amorphous In-Ga-Zn oxide (In:Ga:Zn = 2:1:2), O atom (bonded to 1 In and 3 Zn; 3.97 Å from the defect) at interstitial H (charge -1; as H on metal; nearest metals Zn at 1.5 Å, Zn at 1.9 Å, Zn at 2.3 Å, In at 2.7 Å and Zn at 3.3 Å) | DFT-r2SCAN (remark: not checked against measurements; a learned potential made the glass; usually not the lowest form at this charge; includes a lasting rearrangement of the glass; without the cell's charged background, about 0.2 eV higher per unit of positive charge; with the core hole its sign may differ) | initial-state chemical shift of the O 1s binding energy from its mean in the defect-free film 0.01 eV | O 1s binding energy shift in the initial-state approximation, relative to the same atom without the defect -0.52 eV
polar orthorhombic (Pca21) ZrO2 with In on 6.25% of the cation sites and compensating vacancies on 1.56% of the O sites, (001) film at 0% biaxial strain, one quasi-random Zr30In2O63 cell | DFT-PBEsol (remark: not checked against measurements) | lattice parameter a 5.257 Å | cell parameter b 5.060 Å | c lattice parameter 5.089 Å
gas-phase electron-impact dissociative ionization e + GaBr2I → GaBrI⁺ + Br + 2e | CCSD(T)//ωB97X-D3(BJ) (remark: not checked against measurements) | thermodynamic threshold (T = 0 K) 11.02 eV
surface reaction MoO(NH2)Cl3(ads) + H(ads) → MoO(NH2)Cl2(ads) + HCl(ads) on Mo/N-terminated β-Mo2N(001) | r2SCAN+rVV10//rev-vdW-DF2 (remark: this method puts whole depositions too far uphill) | ΔE of reaction with adsorbates at infinite separation 1.24 eV
pseudomorphic Au on Pd(110) | r2SCAN+rVV10 | biaxial coherency strain relative to the film's own unstrained face-centered cubic (110) plane (positive in tension) -5.1 %
the gas-phase dissociation RuMeCl3 → RuCl3 + CH3 | PBE0-D3(BJ)//ωB97X-D3(BJ) (remark: not checked against measurements; a ground state's spin is unsure) | bond strength (BDE, 0 K) 1.99 eV
isolated neutral Si–Ru atom pair, lowest electronic state found, relative to the separated-atom limit | scalar-relativistic CCSD(T) (remark: not checked against measurements) | V(r = 1.1 Å) 59.06 eV | V(r = 1.2 Å) 35.21 eV | V(r = 1.3 Å) 20.54 eV | V(r = 1.4 Å) 11.34 eV | V(r = 1.5 Å) 5.457 eV | V(r = 1.6 Å) 1.469 eV
gas-phase reaction Si(OiPr)4 + NH3 → Si(NH2)(OiPr)3 + iPrOH | transition-state theory on ωB97M-V//PBE0-D3(BJ) (remark: not checked against measurements; the barrier from the reactants' complex may be much higher) | log10(k_obs/s⁻¹) under pseudo-first-order conditions, 100 Pa co-reactant, 200 °C -12.0 | log10(k_obs/s⁻¹) under pseudo-first-order conditions, 100 Pa co-reactant, 300 °C -9.6 | log10(k_obs/s⁻¹) under pseudo-first-order conditions, 100 Pa co-reactant, 400 °C -7.8
amorphous ternary oxide containing indium and zinc in a mole ratio of 1 to 2, O atom (bonded to 2 In and 2 Zn; 3.72 Å from the defect) at an O vacancy (charge +2; the missing O was bonded to 1 In and 3 Zn; nearest metals Zn at 2.0 Å, Zn at 2.2 Å, In at 2.4 Å, Zn at 2.7 Å and Zn at 3.3 Å) | LAK on r2SCAN geometries (remark: such values missed their lab check; a learned potential made the glass; includes a lasting rearrangement of the glass) | ¹⁷O quadrupole coupling C_Q (eQV_zz/h) -1.40 MHz
amorphous In-Zn oxide (In:Zn = 2:1), O atom (bonded to 2 In and 1 Zn at 1.97 to 2.21 Å), defect-free, quenched sample 2 | r2SCAN with semicore states (remark: such values missed their lab check; a learned potential made the glass) | ¹⁷O quadrupole coupling C_Q (eQV_zz/h) 2.42 MHz
amorphous ternary oxide containing indium and gallium in a mole ratio of 1 to 2, H atom (neighbours Ga at 1.63 Å (which has 3 O), In at 2.06 Å (5 O); nearest O at 2.64 and 2.65 Å) at an O vacancy holding one H (charge 0; as H on metal; the missing O was bonded to 2 In and 1 Ga; nearest metals Ga at 1.8 Å, In at 2.2 Å, In at 2.3 Å, Ga at 3.0 Å and Ga at 3.4 Å) | HSE06 on r2SCAN geometries (remark: not checked against measurements; a learned potential made the glass; this form is never the stable one in HSE06) | ¹H a_iso 52.2 MHz | principal ¹H hyperfine coupling constant of least magnitude 47.7 MHz | principal hyperfine parameter Aii of ¹H (second largest in magnitude) 49.0 MHz | ¹H HFCC (largest-magnitude principal component) 60.0 MHz
transition state of the gas-phase reaction MoOF4 + SiH(OSiH3)3 → MoO(Si(OSiH3)3)F3 + HF, singlet path; second reactant: a molecular model of a hydride; surface modeled: silica | ωB97X-D3(BJ) (remark: another of the model's groups binds in the highest saddle, which may lie too low) | H···F separation in the nascent bond 1.21 Å | Mayer bond order of the developing hydrogen–fluorine bond 0.38
interstitial H near the interface of Al2O3 on As-terminated In0.5Ga0.5As(001), in In0.5Ga0.5As, 1.6 Å from interface 2 (lower As-terminated In0.5Ga0.5As(001) face/Al2O3), bonded to 1 As for q = +1 and 1 As for q = -1 | DFT-HSE06 (remark: one site in one model; one charge is only metastable; not converged with the cell's size; this method missed its lab check) | ε(+1/-1) − E_VBM, In0.5Ga0.5As 0.58 eV | trap depth below the In0.5Ga0.5As conduction band edge, +1/-1 transition -0.06 eV | thermodynamic transition level ε(+1/-1) relative to the valence band maximum of amorphous Al2O3 4.16 eV | E_CBM(a-Al2O3) − ε(+1/-1) 1.28 eV
RhSi (P213), free-standing 1.06 nm diameter [100] nanowire, 32 atoms per repeat, as Rh16Si16 | DFT-r2SCAN | mean bond-length relaxation (d_relaxed − d_ideal)/d_ideal from the ideal cut -1.4 % | maximum transverse internuclear separation d_max in the wire 9.5 Å
perovskite BaTiO3 with 2 interstitial H and 1 Ba vacancy in 8 formula units, lowest arrangement found, stress-free, space group P1, pseudocubic axes a ≤ b ≤ c | r2SCAN+rVV10 (remark: not checked against measurements; the cell is polar, so this may be a frozen ferroelectric's response; includes local shifts around the defects) | polarization P from ionic displacements and formal charges 18.1 μC/cm²
isolated neutral O–Ir atom pair, lowest state found, impact parameter b = 0, vs. Ecm | scalar-relativistic PBE0 (remark: not checked against measurements) | minimum interatomic separation R_min in a collision at 300 eV 0.683 Å | minimum interatomic separation R_min in a collision at 1000 eV 0.4858 Å | minimum interatomic separation R_min in a collision at 3000 eV 0.3297 Å